Computed values

ωB97M-V without VV10//ωB97X-D3(BJ) gives gaseous GaMe2F (name: fluorodimethylgallium) (remark: not checked against measurements) a mean static electronic polarizability of 7.94 Å³.
ωB97M-V without VV10//ωB97X-D3(BJ) gives gaseous SbH2Br (name: bromodihydridoantimony) (remark: not checked against measurements) a mean static electronic polarizability of 9.85 Å³.
ωB97M-V without VV10//ωB97X-D3(BJ) gives gaseous Nb(NtBu)(NEt2) (name: (tert-butylimido)(diethylamido)niobium) (remark: not checked against measurements; a ground state's spin is unsure) a mean static electronic polarizability of 28.1 Å³.
ωB97M-V without VV10//ωB97X-D3(BJ) gives gaseous InH(OMe)2 (name: hydridodimethoxoindium) (remark: not checked against measurements) a mean static electronic polarizability of 10.4 Å³.
ωB97M-V without VV10//ωB97X-D3(BJ) predicts that gaseous TiH2F2 (name: difluorodihydridotitanium) (remark: not checked against measurements) has a mean static electronic polarizability of 5.83 Å³.
ωB97M-V without VV10//ωB97X-D3(BJ) gives gaseous MoHCl3 (name: trichlorohydridomolybdenum) (remark: not checked against measurements) a mean static electronic polarizability of 12.8 Å³.
ωB97M-V without VV10//ωB97X-D3(BJ) gives gaseous SiH2MeCl (name: chloro(methyl)silane) (remark: not checked against measurements) a mean static electronic polarizability of 8.07 Å³.
ωB97M-V without VV10//ωB97X-D3(BJ) predicts that gaseous BHCl2 (name: dichloroborane) (remark: not checked against measurements) has a mean static electronic polarizability of 6.42 Å³.
ωB97M-V without VV10//ωB97X-D3(BJ) predicts that gaseous FeCl2(CO) (name: carbonyldichloroiron) (remark: not checked against measurements) has a mean static electronic polarizability of 10.4 Å³.
ωB97M-V without VV10//ωB97X-D3(BJ) predicts that gaseous SiHMe(OEt) (name: ethoxohydrido(methyl)silicon) (remark: not checked against measurements) has a mean static electronic polarizability of 11.4 Å³.
ωB97M-V without VV10//ωB97X-D3(BJ) predicts that gaseous GaCl(OH2) (name: aquachlorogallium) (remark: not checked against measurements) has a mean static electronic polarizability of 8.79 Å³.
ωB97M-V without VV10//ωB97X-D3(BJ) predicts that gaseous Hf(NMe2)3(OiPr) (name: tris(dimethylamido)(isopropoxo)hafnium) (remark: not checked against measurements) has a mean static electronic polarizability of 28.2 Å³.
ωB97M-V without VV10//ωB97X-D3(BJ) predicts that gaseous Ru(OH)3 (name: trihydroxoruthenium) (remark: not checked against measurements) has a mean static electronic polarizability of 7.71 Å³.
ωB97M-V without VV10//ωB97X-D3(BJ) predicts that gaseous SnCl2(NEtMe) (name: dichloro(ethylmethylamido)tin) (remark: not checked against measurements) has a mean static electronic polarizability of 17.8 Å³.
ωB97M-V without VV10//ωB97X-D3(BJ) gives gaseous AlMe2(SMe) (name: (methanethiolato)dimethylaluminium) (remark: not checked against measurements) a mean static electronic polarizability of 13.0 Å³.
ωB97M-V without VV10//ωB97X-D3(BJ) gives gaseous W(NtBu)2(NMe2)2 (name: bis(tert-butylimido)bis(dimethylamido)tungsten (BTBMW)) (remark: not checked against measurements) a mean static electronic polarizability of 35.1 Å³.
ωB97M-V without VV10//ωB97X-D3(BJ) predicts that gaseous Si(NMe2) (name: (dimethylamido)silicon) (remark: not checked against measurements) has a mean static electronic polarizability of 11.1 Å³.
ωB97M-V without VV10//ωB97X-D3(BJ) predicts that gaseous P(OH)2 (name: dihydroxophosphorus) (remark: not checked against measurements) has a mean static electronic polarizability of 5.48 Å³.
ωB97M-V without VV10//ωB97X-D3(BJ) predicts that gaseous Fe(PF3) (name: (trifluorophosphine)iron) (remark: not checked against measurements; a ground state's spin is unsure) has a mean static electronic polarizability of 13.3 Å³.
ωB97M-V without VV10//ωB97X-D3(BJ) gives gaseous CdO (name: cadmium monoxide) (remark: not checked against measurements; spin-contaminated) a mean static electronic polarizability of 7.50 Å³.
ωB97M-V without VV10//ωB97X-D3(BJ) gives gaseous CoCl2(PMe3) (name: dichloro(trimethylphosphine)cobalt) (remark: not checked against measurements) a mean static electronic polarizability of 17.8 Å³.
ωB97M-V without VV10//ωB97X-D3(BJ) gives gaseous Si(CH2Ph)(OMe)3 (name: (benzyl)trimethoxysilane) (remark: not checked against measurements) a mean static electronic polarizability of 22.5 Å³.
ωB97M-V without VV10//ωB97X-D3(BJ) gives gaseous OsI4 (name: osmium tetraiodide) (remark: not checked against measurements) a mean static electronic polarizability of 29.8 Å³.
ωB97M-V without VV10//ωB97X-D3(BJ) gives gaseous InMe3(thf) (name: trimethyl(tetrahydrofuran)indium) (remark: not checked against measurements) a mean static electronic polarizability of 19.0 Å³.